## Pt2NiGa (space group P4/mmm)
PET-OMat-S (machine-learned potential) results
lowest optical phonon at the zone centre (negative if imaginary): 69.73 cm⁻¹

## tantalum vanadium carbide TaV2C2 (space group Immm)
PET-MAD-S 1.6 (machine-learned potential) results
shear modulus (Hill average): 108.0 GPa
Young's modulus (Hill average): 278.8 GPa
Poisson's ratio (Hill average): 0.291
longitudinal speed of sound in a polycrystal: 6.385 km/s
transverse speed of sound in a polycrystal: 3.467 km/s
elastic Debye temperature: 512.5 K

## W-Co compound WCo7 (space group Fm-3m)
PET-OMat-S (machine-learned potential) results
lowest optical phonon at the zone centre (negative if imaginary): 92.12 cm⁻¹

## W3NbS3Se5 (space group P3m1), (0001) biaxial strain, ε = -1%
GFN1-xTB (tight binding) results
remark: doubtful: it relaxed to a cell whose proportions differ from the given one's by over 8%
volume: 17.5 Å³/atom

## Lu2Ge2Te7 (space group C2/m)
r²SCAN results
density of states within about 0.4 eV of the Fermi level: 0.417 states/eV per atom

## Au-Ag-Zn compound Au2AgZn (space group P4/mmm)
SevenNet-l3i5 (machine-learned potential) results
elastic constant C44: 12.16 GPa
Poisson's ratio (Hill average): 0.459

## RuCo2NiAl4 (space group P4/mmm), +2.4% biaxial strain in the (100) plane
r²SCAN results
density of states within about 0.2 eV of the Fermi level: 0.304 states/eV per atom
spin polarisation near the Fermi level: 12.99 %
largest spin moment on one atom: 0.728 μB

## lead calcium oxide Pb3CaO4 (space group Cmmm)
r²SCAN results
volume: 16.8 Å³/atom

## hafnium zirconium platinum sulfide HfZrPtS6 (space group P3m1)
rev-vdW-DF2 results
lattice constant a: 3.607 Å
lattice constant c: 16.74 Å
density: 5.785 g/cm³
mean distance to the nearest neighbour: 2.502 Å

## AgNCO (space group Cmcm), at 6 GPa
rev-vdW-DF2 results
volume: 12.5 Å³/atom

## Cs2AsGeH (space group P21/m)
r2SCAN+rVV10 results
mean electron effective mass: 0.24 m_e

## PtPb2O2F2 (space group I4/mmm)
SevenNet-l3i5 (machine-learned potential) results
lowest optical phonon at the zone centre (negative if imaginary): -191.0 cm⁻¹

## Sr2SnRuO6 (space group C2/m)
r²SCAN results
volume: 12.8 Å³/atom

## B3Al5As3P5 (space group R3m)
PET-MAD-S 1.6 (machine-learned potential) results
formation energy: -0.31 eV/atom

## TiBa2O2S2 (space group P21/m)
HSE06 results
calculated smallest direct gap: 3.698 eV

## Hf-Mn-Ir compound HfMnIr2 (space group Fm-3m)
r²SCAN results
bulk modulus: 217 GPa